compound  space group  system  functional  remark  result
TiCr$_{3}$N  R$\bar{3}$m, rhombohedral  -  PBE  -  crystallographic density D$_{x}$ 6.272 g/cm³; avg. NN distance r$_{NN}$ 2.086 angstrom; a-axis lattice constant 5.533 angstrom; unit-cell edge length c 6.525 angstrom; ⟨d⟩ from the Ti site to its 12 NNs 2.733 angstrom
Ge2SiC  P-6m2  -  LDA  -  average volume per atom 18.9 A^3/atom
Mg2ZnCl6  C2/m  +2% biaxial strain in the (100) plane  PBE+D3(BJ)  without LO-TO splitting  maximum zone-center phonon frequency (no LO-TO splitting) 324 cm-1
LaRu2BiO6  R32  -  PBEsol  -  average volume per atom 12.0 A^3/atom